Computed values

[r²SCAN] Ga1 In1 O4 Zn1 [R3m], Co dopant on a Ga site, ordered model, neutral, 2 unpaired electrons: displacement of Co from the lattice site = 0.05 Å
[r²SCAN-D4//ωB97X-D3(BJ)] gaseous SiH2(OMe), name: dihydrido(methoxo)silicon (remark: not checked against measurements): vertical ionization energy = 8.15 eV, adiabatic ionization energy = 7.17 eV, vertical electron affinity = 0.44 eV, adiabatic electron affinity = 1.16 eV, anion vertical detachment energy = 1.83 eV
[GGA-PBEsol] clean Si(001)-2×1, band of the bend of SiH bonded to two Cl and Ge (the lower in wavenumber of 2 such; one mode per cell) at the reacting site after the step SiH2Cl2(g) → SiHCl2* + H* (at the two atoms of one dimer (bare Si and bare Ge)), 2.4 nm² cell (remark: not checked against measurements; the product may have lower forms): infrared intensity (per cell, field normal to the surface) = 76 km/mol
[rev-vdW-DF2] Cu-doped stepped Ru(10-15) (one dopant atom on the Ru site 0.8 Å below the surface) (remark: this method missed its lab check on pure metals): substitution energy (Cu taken from solid Cu, Ru returned to solid Ru) = 0.16 eV, segregation energy (from the like site 3.9 Å deep, negative if this site is favored) = -0.68 eV
[r²SCAN+rVV10] isolated slab of 6 cation layers cleaved from bulk rutile GeO2 (P42/mnm) along the (100) plane, bare (remark: not checked against measurements): effective coordination number in cation layer 1 (counted from the surface, mean of both faces) = 4.8, effective coordination number in cation layer 2 (counted from the surface, mean of both faces) = 6.0, effective coordination number in cation layer 3 (counted from the surface, mean of both faces) = 6.0
[r²SCAN-D4//ωB97X-D3(BJ)] gaseous MoCp⁺, triplet, cation of: (cyclopentadienyl)molybdenum (remark: the singlet is spin-contaminated, so the true gap is probably about twice this): electronic energy of the singlet relative to the triplet = 0.35 eV
[transition-state theory on ωB97M(2)//PBE0-D3(BJ)] gas-phase reaction Nb(OEt)5 → Nb(OH)(OEt)4 + C2H4 (remark: not checked against measurements): log10 of the high-pressure rate constant in s⁻¹ (200 °C) = -14.6, log10 of the high-pressure rate constant in s⁻¹ (300 °C) = -9.6, log10 of the high-pressure rate constant in s⁻¹ (400 °C) = -6.0
[HSE06 on r²SCAN geometries] amorphous In-Ga-Zn oxide (In:Ga:Zn = 4:1:1), O atom (neighbours In at 2.06 Å (which has 5 O), In at 2.10 Å (5 O), In at 2.13 Å (5 O); 2.61 Å from the defect) at an O vacancy (charge 0; the missing O was bonded to 2 In and 2 Ga; nearest metals Ga at 1.5 Å, Ga at 1.7 Å, In at 2.3 Å, In at 2.4 Å and Ga at 3.4 Å) (remark: such values missed their lab check; a learned potential made the glass; the structure isn't a minimum in HSE06): quadrupole coupling C_Q of ¹⁷O = 4.78 MHz, field-gradient asymmetry η = 0.24
[r²SCAN] Cu [Fm-3m], Ru-F complex formed by replacing two Cu atoms with one Ru and one F, 108-site supercell, 4.05 Å apart, on lattice sites 3.57 Å apart, sharing no host neighbours (remark: this method missed its lab check on indium's pairs in Cu and Ag): binding energy (positive if they attract) = 0.017 eV
[r²SCAN] Sn_i in amorphous Ti42Si8N50, relaxed from the largest voids, mean over sites (remark: a learned potential made the glass): Bader charge of Sn (at rest) = 0.09 e, Bader volume of Sn (at rest) = 25.2 Å³, magnetic moment of Sn (at rest) = 0.0 μB, distance from Sn to its nearest atom (at rest) = 2.39 Å
[transition-state theory on HSE06-D3(BJ)//r²SCAN+rVV10 with a CCSD(T) cluster correction] hydroxylated (101) face of α-cristobalite (SiO2) bearing 4.9 Q³ silanols per nm², etch step (*O)3Si(SH) + H2O(g) → (*O)3Si(OH) + H2S(g) (H2O replacing SH), 1.63 nm² cell (remark: r2SCAN+rVV10 missed its lab check on barriers; a higher saddle may lie on the way): log10 of the rate of crossing the barrier in s⁻¹ (from the gas at 1 Torr, per free site, 250 °C) = -6.1, log10 of the rate of crossing the barrier in s⁻¹ (from the gas at 1 Torr, per free site, 600 °C) = -2.8, log10 of the rate constant of crossing the barrier in s⁻¹ (from the adsorbed state, 25 °C) = -12.4, log10 of the rate constant of crossing the barrier in s⁻¹ (from the adsorbed state, 250 °C) = -1.8, log10 of the rate constant of crossing the barrier in s⁻¹ (from the adsorbed state, 600 °C) = 3.9
[ωB97M-V//r²SCAN+rVV10] Ti(NEtMe)4 adsorbed on hydroxylated α-Al2O3(0001), with 15.3 bridging OH per nm², coverage 0.73 per nm², intact (remark: not checked against measurements): adsorption energy (negative if bound) = -1.14 eV